DFT results

Compound & Space group & Method & Remark & Result \\
\hline
Cd$_2$Ni$_3$F$_{15}$ & P1 & r2SCAN+U & the magnetic order is undecided & net moment 0.05 μB per atom \\
GaCrO$_3$ & P2$_1$/m & r2SCAN+U & - & largest atomic moment 2.38 μB; magnetisation 0.00 T; lead of parallel spins over the best other order -3 meV per magnetic atom \\
RbLiBeF$_4$ & P3 & DD-r2SCANH with spin-orbit coupling & - & excess of the least direct gap over the band gap by DD-r2SCANH 0.00 eV \\
MnPtAs & F$\bar{4}$3m & PBE & - & volume 18.1 Å³ per atom \\
RbFe2O4 & P6322 & r2SCAN & - & net moment 0.00 μB per atom \\
Sr2CrRuO6 & Fm-3m & r2SCAN+U & - & energy of formation -2.47 eV per atom \\
Cs$_2$Cu$_4$Se$_3$ & C2/m & the learned potential PET-MAD, at its own relaxed structure and not DFT's & - & volume, as a learned potential alone relaxes it 24.28 Å³ per atom; formation energy, as a learned potential alone relaxes it -0.577 eV per atom; energy above rivals, as a learned potential alone relaxes it 74 meV per atom \\
Ti2SnO6 & P42/mnm & r2SCAN & - & volume 11.0 Å³ per atom \\